With transition-state theory on ωB97M-V//r2SCAN+rVV10, we obtain for tetrakis(dimethylamido)hafnium adsorbed on a full inhibitor layer of (3-aminopropyl)triethoxysilane (bound by APTES → SiC9H22NO3* + H*; 1.7 per nm²) on non-crystalline Si3N4 with 4.3 surface NH2 and 4.3 surface NH per square nanometer (1.16 nm² supercell) (remark: not checked against measurements; one patch of a glass that a learned potential made; the reference layer relaxed to a lower form; the slab has a lower form; with estimated vibrations) a log10 of the molecular desorption rate constant in s⁻¹ at 150 °C of 12.5.

With transition-state theory on rev-vdW-DF2//r2SCAN+rVV10, we obtain for the reaction O-H* + Hf(NMe2)4 → O-Hf(NMe2)3* + HNMe2 (Hf(NMe2)4 = tetrakis(dimethylamido)hafnium) at a full inhibitor layer of acetylacetone (enol) (bound by Hacac + OH* → C5H7O2* + H2O; 2.5 per nm²) on disordered RuO2 layer on Ru(0001), with 3.8 OH per nm² (a model of ruthenium's native oxide) (1.57 nm² cell, gas at 10 Pa) (remark: not checked against measurements; an upper limit; its electronic state is in doubt; one patch of a glass that a learned potential made; with estimated vibrations) an Arrhenius activation energy of the reaction from the adsorbed state at 250 °C of 0.39 eV, a lg(k/s⁻¹) for the reaction starting from the adsorbed state, 250 °C of 9.3 and a log10 of the reaction probability at 250 °C of -3.6.